Calculated properties

HISS gives neutral V_Ga (site 1 of 3) in a sheet of Ga3InSe4 (cell size N_atoms = 32) (remark: doubtful) a net spin moment of the cell of 1 μB.
HSE12 gives the (010) facet of Cu2TeSe3 (space group Cc) (11.4 Å slab) an electron affinity of 4.31 eV.
HSE gives the (100) facet of IrTa (space group Pmma) (13.7 Å slab) a density of states within about 0.2 eV of the Fermi level of 0.441 states/eV per atom.
r²SCAN gives Ti_Nb (site 2 of 2) in WNb2TaP4 (space group Pmm2) (1/8 substitution) a substitution energy of -0.37 eV.
r2SCAN0 predicts that O_F in AgRuF6 (space group P-31c) (doped with 8.33% oxygen) has a net spin moment of the cell of 3 μB and a largest spin moment on one atom of 2.336 μB.
HSE12 predicts that a (100) film of MoCs2OF5 (thickness ≈ 10 Å, indexed as {110} in the underlying cubic cell, Cl substituted for the outermost F) has a largest spin moment on one atom of 0.558 μB.
r²SCAN predicts that Re_Si (site 1 of 2) in SiO2 (space group Ibam) (1/12 substitution) has a net spin moment of the cell of 1 μB.
DFT-LDA gives Ca2Ag (space group Pnma) a density of states within about 0.4 eV of the Fermi level of 0.822 states/eV per atom.